First-principles data

1. amorphous SiO2 with 2.1 OSiMe3 and 2.1 OH per nm², O atom (in C2H4O2; bonded to C, and to Si of the surface) of reacted acetic acid (turned into C3H7O2 (with CH3 from the slab, on Si)), coverage 0.69 per nm²: r2SCAN on r2SCAN+rVV10 geometries (remark: one small patch, and a learned potential made the glass; the surface is metastable, as it has a lower form; other products may be lower) Q_Bader of O (ground state) -1.41 e, Bader atomic charge q(O) in the core-hole final state, hole charge counted -0.80 e, Bader electrons gained by the adsorbate upon core-hole creation (overestimates the charge transfer) 0.31